Simulation summary

anatase TiO2, argon hopping between interstitial positions, charge state 0 by hybrid DFT (HSE06) (remark: this method missed its lab check) -> migration energy E_m for 3D transport 0.52 eV
ordered ZnSe0.25S0.75 in P-43m, #215, zinc vacancy by r2SCAN with HSE06 band edges (remark: further charges may be stable) -> 300 K emission peak width (FWHM) for capture of a CBM electron by the -1 charge state 0.35 eV
wurtzite CdSe in P63mc, Ta on Cd's site by DD-RSH-CAM (remark: further charges may be stable) -> (+2/+3) defect level above the top of the valence band 0.84 eV, (+2/+3) defect level below the bottom of the conduction band 1.26 eV, (+1/+2) defect level above the top of the valence band 1.22 eV, (+1/+2) defect level below the bottom of the conduction band 0.89 eV
Cr2(SO4)3 in R-3, (0001) surface, ending in CrO3 over 3 O by r2SCAN+U -> surface energy σ 0.7 J m-2
Al2GeO4F2 in Pnma, S on F's site by r2SCAN with HSE06 band edges (remark: further charges may be stable) -> (+2/+3) defect level above the top of the valence band 1.49 eV, (+2/+3) defect level below the bottom of the conduction band 4.97 eV, (+1/+2) defect level above the top of the valence band 1.62 eV, (+1/+2) defect level below the bottom of the conduction band 4.84 eV, (0/+1) defect level above the top of the valence band 2.26 eV, (0/+1) defect level below the bottom of the conduction band 4.21 eV
YIn3S6 in P2_1/m, #11, substitutional terbium impurity at the yttrium site, at the chemical potential limit most favorable to the defect by r2SCAN with HSE06 band edges -> ΔH_f (E_F = E_VBM + E_g/2) -0.01 eV
CuO in P4_2/mmc, #131, (101)-oriented surface, O termination above 2 Cu by DFT (r2SCAN) -> local magnetic moment of the topmost Cu atoms 0.49 μB
alpha-GeTe in R3m, interstitial Cu by DD-RSH-CAM -> (0/+1) defect level above the top of the valence band 0.56 eV, (0/+1) defect level below the bottom of the conduction band 0.00 eV
wurtzite-derived Mg2SbN3, substitutional lithium impurity at the magnesium site by DD-RSH-CAM (remark: further charges may be stable) -> (0/+1) defect level above the top of the valence band 1.32 eV, (0/+1) defect level below the bottom of the conduction band 2.00 eV, (-1/0) defect level above the top of the valence band 1.61 eV, (-1/0) defect level below the bottom of the conduction band 1.72 eV
SiSe2 in I-42d, #122, silicon vacancy by r2SCAN+rVV10 with HSE06 band edges (remark: further charges may be stable) -> emission FWHM at 300 K for hole capture in charge state -1 0.51 eV
Ca2MgWO6 in P2_1/c, #14, magnesium hopping between interstitial positions, ion charge: 2, path: the easiest by r2SCAN on a learned potential's paths -> diffusion barrier 1.02 eV
InGaS3 in Cmc2_1, #36, interstitial sulfur by r2SCAN+rVV10 with HSE06 band edges -> E_ZPL (electron capture, initial charge +1) 1.76 eV, lattice relaxation energy for electron capture by the +1 charge state 0.37 eV, ⟨ħω⟩ (e⁻ capture, initial q = +1) 33 meV, lower limit of the Huang-Rhys parameter for electron capture at q = +1 11.1, classical barrier for electron capture by multiphonon emission at a center of charge +1 1.30 eV, PL peak position for radiative electron capture by the +1 charge state 1.39 eV